Calculated properties

ordered In0.5Ga0.5Se (space group No. 12)
functional: HSE06+D3
volume per atom: 28 Å^3/atom

N2 S1 Se1 Te1 Y4 (space group No. 8)
functional: GGA-PBEsol
volume per atom: 22 Å^3/atom